When MgZn₄Se₅ in No. 160 is calculated with evGW0@PBEsol, the calculated minimum direct band gap is 2.554 eV.
We ran DFT-r2SCAN on PtCu₂Al₂ in No. 156 and found that its a-axis lattice constant is 4.066 Å, its cell parameter along the c axis is 5.120 Å, its D_calc is 8.521 g/cm3 and its mean nearest-neighbour distance is 2.468 Å.
We ran SevenNet-l3i5 (machine-learned potential) on Ta₃Nb₅Mo₄ in No. 139 and found that its cell volume per atom is 17.4 Å^3/atom.
We ran DFT-HSE06 on V₄WRu in No. 65 (remark: without LO-TO splitting) and found that its highest Γ-point phonon frequency is 356 cm^-1.
When AlB₃P₂As₂ in No. 156 (-1% biaxial strain parallel to (0001)) is calculated with MN15-L, the calculated E_gap is 0.00 eV.
When Ga₅P₄Sb in No. 119 is calculated with DFT-r2SCAN, the wavenumber of the lowest-lying optical phonon at the Brillouin zone centre (negative if imaginary) is 58.16 cm^-1, the average lattice thermal conductivity at room temperature is 28.58 W/m-K, the 300 K lattice thermal conductivity (LTC) transverse to the c axis is 34.58 W/m-K and the average lattice thermal conductivity of the isotopically pure crystal at room temperature is 29.75 W/m-K.
When CrNb₂CN₂ in No. 71 (+3% biaxial strain parallel to (010)) is calculated with PET-OMat-S (machine-learned potential), the cell volume per atom is 11.1 Å^3/atom.
We ran CHGNet 0.3.0 (machine-learned potential) on Na₂GeN₂ in No. 139 and found that its cell volume per atom is 15.6 Å^3/atom.